Computed values

Q: What does r2SCAN give for a Ga atom (bonded to 5 O; 3.25 Å from the defect) at an O vacancy holding two H (charge +2; as one H on metal and a hydroxyl; the missing O was bonded to 3 Ga; nearest metals Ga at 1.8 Å, Ga at 2.0 Å, Ga at 2.2 Å, Ga at 3.1 Å and Zn at 3.6 Å) in a-GaZnO (Ga:Zn = 5:1) (remark: such values missed their lab check; a learned potential made the glass)?
A: The ⁷¹Ga C_Q is 8.4 MHz and the electric field gradient asymmetry parameter is 0.52.

Q: What does LAK on r2SCAN geometries give for a Ga atom (bonded to 4 O at 1.83 to 1.91 Å) in a-InGaO (In:Ga = 1:5) (defect-free quenched configuration #4) (remark: such values missed their lab check; a learned potential made the glass)?
A: The ⁷¹Ga C_Q is -18.3 MHz.